Rb4IrSbCl12 (P4/mmm, tetragonal) | r2SCAN+rVV10 | ρλ along the worst axis: 671 ×10⁻¹⁶ Ω m²